1. Rb18La5TiSb12O36 [Cm]: HSE06 hybrid DFT calculated bandgap 1.69 eV
2. Pt3V(SO4)4 [P-1]: HSE06 hybrid DFT calculated bandgap 3.05 eV
3. ν-dysprosium orthoborate: HSE06 hybrid DFT (remark: 4f levels left out) calculated bandgap 7.26 eV
4. Sb2Se3 [Pnma]: HSE06+D3 calculated bandgap 1.36 eV [measured: band gap = 1.2 eV (300 K)]
5. CsLaCdTe3 [Cmcm]: an optimally tuned hybrid with spin-orbit coupling calculated bandgap 2.68 eV
6. MnCr2O8 [C2/m]: HSE06 hybrid DFT calculated bandgap 2.64 eV
7. BaSrInSbO6 [F-43m]: HSE06 hybrid DFT calculated bandgap 3.01 eV
8. Ca10AlTi8NbSi10O50 [P-1], start: r²SCAN: GW (G0W0 from r2SCAN) calculated bandgap 5.42 eV
9. NiSc24Se24S23 [P1]: HSE06 hybrid DFT calculated bandgap 1.27 eV
10. CsCuPdSe5 [P21/m]: HSE06 hybrid DFT calculated bandgap 1.74 eV
11. GaAlAsP [R3m]: DD-RSH-CAM with spin-orbit coupling calculated bandgap 2.13 eV
12. La4BrCl3 [R-3m]: r2SCAN+rVV10 calculated bandgap 0.00 eV
13. GeSiS4 [P2_1/c]: r2SCAN meta-GGA calculated bandgap 2.96 eV
14. LaTmCu2W4O16 [P1]: HSE06 hybrid DFT (remark: 4f levels left out) calculated bandgap 2.73 eV
15. In12IrV3O28 [Cm]: HSE06 hybrid DFT calculated bandgap 1.33 eV
16. Sc15W16MoN48 [P1]: r2SCANh calculated bandgap 1.11 eV
17. Ba16O15S [Im-3m]: r2SCAN0 calculated bandgap 4.24 eV
18. Cu2BeGeSe4 [I-4]: HSE06 hybrid DFT calculated bandgap 1.38 eV
19. MoMn3B4 [Pm]: r2SCAN meta-GGA calculated bandgap 0.00 eV
20. caesium dicyanamide [Pbcm]: HSE06 hybrid DFT calculated bandgap 5.55 eV
21. Hf4N3 [R-3m]: r2SCAN meta-GGA calculated bandgap 0.00 eV
22. MnFeGaO4 [Imma]: HSE06 hybrid DFT calculated bandgap 2.07 eV
23. TiAs4O12 [Pbcn]: HSE06 hybrid DFT calculated bandgap 4.52 eV
24. Hf2(CN2)N2 [P-3m1]: r2SCANh calculated bandgap 3.47 eV
25. TiMnFe4 [F-43m]: r2SCAN meta-GGA calculated bandgap 0.00 eV
26. Sb2Te2S [R-3m]: HSE06 hybrid DFT calculated bandgap 0.45 eV
27. PbCuAsO4 [P-1]: HSE06 hybrid DFT calculated bandgap 3.24 eV
28. Ca2CrWO6 [P2_1/c]: HSE06 hybrid DFT calculated bandgap 0.67 eV
29. CaSmAlO4 [I4mm]: HSE06 hybrid DFT (remark: 4f levels left out) calculated bandgap 4.82 eV
30. Bi2O2Te [I4/mmm]: HSE06 with spin-orbit coupling calculated bandgap 0.09 eV
31. barium gallate [P2_1]: r2SCAN meta-GGA calculated bandgap 3.87 eV
32. Cu2MgSiSeS3 [Pmn2_1]: HSE06 hybrid DFT calculated bandgap 2.73 eV